Computed values

CsCl-type MnZn by DFT (PBEsol) (remark: without LO-TO splitting) → maximum zone-center phonon frequency (no LO-TO splitting) 252 cm⁻¹
Cs2Al2As2S (C2/m), at 8 GPa by PET-OMat-S (machine-learned potential) (remark: without LO-TO splitting) → maximum zone-center phonon frequency (no LO-TO splitting) 486 cm⁻¹
Ga₄TeSeS₂ (Cm, no. 8) by PET-OMAD-S+D3(BJ) (machine-learned potential) (remark: without LO-TO splitting) → maximum zone-center phonon frequency (no LO-TO splitting) 339 cm⁻¹
LiGaS₂ (I4̄2d, no. 122) by PET-OMat-S+D3(BJ) (machine-learned potential) (remark: without LO-TO splitting) → maximum zone-center phonon frequency (no LO-TO splitting) 406 cm⁻¹